Simulation summary

With vdW-DF3-opt2, we obtain for AgBiO2 (P21/m, #11) a volumetric mass density of 8.10 g/cm3 and an energy above the lowest-energy combination of other phases of 13 meV/atom.

Calculations on interstitial N in Bi7RhBr8 (P21/c) with the study of a defect (r2SCAN+rVV10, against HSE06's band edges) yield an E_form (mid-gap Fermi level, growth conditions favoring the defect) of 3.26 eV and an interstitial formation energy at mid-gap (elemental reference) of 2.23 eV.

With r2SCAN+rVV10, we obtain for Y5InTe4 (I4/m) a volumetric mass density of 6.07 g/cm3, an energy above the lowest-energy combination of other phases of -4 meV/atom, a cohesive energy Ec of 4.85 eV per atom and a density of states at the Fermi level of 0.37 per eV per atom.

With DFT (r2SCAN), we obtain for CaAcHg2 (Fm-3m, #225) a modulus of rigidity of 19 GPa and an E of 50 GPa.

Calculations on Sc5SiSe4 (I4/m) with DFT (r2SCAN) yield a modulus of rigidity of 52 GPa and an E of 128 GPa.

With DFT (r2SCAN), we obtain for Nb2MoGaC2 (P63/mmc) a mean atomic volume of 13 Å³/atom.

With r2SCAN, for its lowest face, we obtain for Fe2Ir (Cmcm, #63) an E_surf of 2.18 J m⁻² and a work function Φ of 5.01 eV.

With r2SCAN+rVV10, we obtain for the Ba2Ge2Se5(011) surface (Pnma, #62) an ionization potential of 4.5 eV.

With DFT (r2SCAN), we obtain for the full-Heusler Ni2ZrIn(211) surface (spin-unpolarized) a work function φ of 3.9 eV.

Calculations on Gd2Si (I4/mcm, #140) with DFT (r2SCAN) yield a total magnetic moment per atom of 5.5 μ_B/atom.

Calculations on the (021) surface of Zr3Co (Cmcm) with DFT (r2SCAN) yield a surface formation energy of 1.9 J m⁻².

With r2SCAN+U, we obtain for SnVO4 (P-1, #2) a mean atomic volume of 11 Å³/atom.

With DFT (r2SCAN), we obtain for Ba2Mg16Ga (C2/m, #12) a modulus of rigidity of 25 GPa and an E of 61 GPa.

With DFT (r2SCAN), we obtain for Co13Pt3 (P-6m2, #187) a total magnetic moment per atom of 1.6 μ_B/atom.

Calculations on Sr2Ga7Ge (P-4m2, #115) with r2SCAN+rVV10 yield a total magnetic moment per atom of 0.0 μ_B/atom.

With DFT (r2SCAN), we obtain for Zr2Nb2C3 (C2/m, #12) a volumetric mass density of 6.95 g/cm3, an energy above the lowest-energy combination of other phases of -8 meV/atom, a cohesive energy Ec of 7.55 eV per atom and a density of states at the Fermi level of 0.30 per eV per atom.